Calculated properties

Crystal  Theory  Weighted electron mobility [cm²/(V s)]  Electron mobility along the c axis of a tetragonal, trigonal or hexagonal crystal [cm²/(V s)]
2H-tungsten diselenide  PBEsol, with HSE06's band energies  420  210